DFT results

Within HSE06 ΔSCF on r²SCAN+rVV10 geometries, an O atom (in C4H10AlO4; bonded to O and Al) of the adsorbed product of the step O-AlMe(OiPr)* + O3 → O-Al(OiPr)(OOOMe)* (earlier: AlMe2(OiPr) monomer binds at O-H and loses Me as CH4) on silanol-terminated SiO2 (α-cristobalite, (101) face) with 4.9 single ≡Si–OH sites per nm² (adsorption density 0.61 nm⁻²) (remark: its lab check passed, but had no case like this; the product may have lower forms; less sure, as electrons probably drifted into a level that the hole pulls down) is found to have an EB(O 1s) (adsorbate-free surface E_vac = 0, calibrated to one experimental line) of 538.55 eV and an O 1s CLS relative to the substrate component of 0.60 eV. A surface O atom (bonded to H, and to P of the adsorbate; donating an H bond to O; 2.2 Å above the adsorbate-free surface's top heavy atom) beside reacted PF5 (split into F4HOP (with OH from the slab, with no bond to the surface) and F (on Al)) on hydroxyl-terminated α-Al2O3(0001) at a bridging OH coverage of 15.3 nm⁻² (adsorption density 0.73 nm⁻²) was studied in r²SCAN ΔSCF on r²SCAN+rVV10 geometries (remark: its lab check passed, but had no case like this; other products may be lower), where its EB(O 1s) (adsorbate-free surface E_vac = 0, calibrated to one experimental line) equals 537.82 eV, its O 1s CLS relative to the substrate component equals 3.58 eV, its O 1s CLS in the initial-state approximation, relative to the substrate peak equals 2.45 eV and its final-state term of ΔEB(O 1s) relative to the substrate peak equals 1.13 eV. A surface O atom (bonded to 3 Hf, and to Hf of the adsorbate; 1.3 Å below the adsorbate-free surface's top heavy atom) beside reacted HfCl4 (split into Cl3Hf (on Hf and O) and Cl (on Hf)) on hydroxylated m-HfO2(-111) with terminal and bridging OH coverages of 2.3 and 2.3 nm⁻² (adsorption density 0.76 nm⁻²) was studied in HSE06 ΔSCF on r²SCAN+rVV10 geometries (remark: its lab check passed, but had no case like this; other products may be lower), where its EB(O 1s) (adsorbate-free surface E_vac = 0, calibrated to one experimental line) equals 535.71 eV and its O 1s CLS relative to the substrate component equals 0.52 eV. A surface O atom (bonded to 3 Mo, and to Al of the adsorbate; 0.2 Å above the adsorbate-free surface's top heavy atom; one of 2 alike) beside reacted AlMe2(OiPr) (split into C4H10AlO (on Mo and O) and CH3 (on Mo)) on Mo(110), with half a layer of O in threefold hollows (2×1) (coverage 0.89 per nm²) was studied in r²SCAN ΔSCF on r²SCAN+rVV10 geometries (remark: its lab check passed, but had no case like this; other products may be lower), where its O 1s core-level binding energy (CLBE, Fermi-level reference, aligned to one measured peak) equals 530.83 eV.